compound  symmetry  system  functional  remark  result
paraelectric SbSI  Pnma  -1.2% uniaxial strain along [010]  rev-vdW-DF2  doubtful  hole conductivity effective mass (directional harmonic mean) 0.562 m0
In2Ga2P3As  R3m, No. 160  [0001] axis strained uniaxially by -1.5%  DFT (PBEsol)  doubtful: the gap is so narrow that the bands may be inverted  hole conductivity effective mass (directional harmonic mean) 0.118 m0
Sr2ZnWO6  P21/c  -0.75% uniaxial strain along [010]  optB88-vdW  doubtful  hole conductivity effective mass (directional harmonic mean) 0.852 m0
Tl2SeBr6  Fm-3m, No. 225  -  DFT (PBEsol)  doubtful  hole conductivity effective mass (directional harmonic mean) 1.020 m0
lithium metathioborate (LiBS2)  P3m1, No. 156  [0001] axis strained uniaxially by +2%  DFT (PBEsol)  -  hole conductivity effective mass (directional harmonic mean) 0.879 m0
alpha-Ga2O3  R-3c  -  DFT (PBE)  -  hole conductivity effective mass (directional harmonic mean) 1.416 m0
MgY2Te4  P-6m2, No. 187  under biaxial strain of +2% in the (0001) plane  r2SCAN meta-GGA  -  hole conductivity effective mass (directional harmonic mean) 0.794 m0; energy relative to the unstrained structure 5.895 meV per atom; mean in-plane stress σ∥ (positive = tensile) 1.152 GPa
Na4SSe  P4/mmm  -2% biaxial strain in the (001) plane  r2SCAN+D3(BJ)  doubtful  hole conductivity effective mass (directional harmonic mean) 1.656 m0
ordered Ga0.5Al0.5Sb  P3m1, No. 156  [11-20] axis strained uniaxially by +0.75%  PBE+D3  -  hole conductivity effective mass (directional harmonic mean) 0.094 m0
ordered CrCl1.5I1.5  Amm2, No. 38  -  DFT (PBE)  -  hole conductivity effective mass (directional harmonic mean) 1.668 m0; largest atomic spin magnetic moment 3.282 μB
Pb2TiSnO6  P4mm, No. 99  -3.6% strain along [001], no Poisson relaxation  DFT-LDA  -  hole conductivity effective mass (directional harmonic mean) 0.552 m0; energy relative to the unstrained structure 10.78 meV per atom; uniaxial stress (+ tensile, − compressive) -7.645 GPa
BaPbZr2O6  Pmm2  -3.6% uniaxial strain along [100]  DFT (PBE)  doubtful  hole conductivity effective mass (directional harmonic mean) 1.503 m0